* 3C-SiC (F4̄3m), C vacancy defect neighboring B incorporated on the C sublattice, 3C polytype, charge 0, spin 1/2, about Cs symmetry, nucleus: Si with 2 C at 1.86 to 1.87 Å and 1 B at 1.92 Å, 3.0 Å from the atom with the most spin: PBEsol on HSE06 geometries (remark: not a gapped ground state in this method; the isotropic part lacks core polarization) A_iso(²⁹Si) -48.0 MHz, anisotropic ²⁹Si hyperfine constant b (A∥ = a + 2b) -5.73 MHz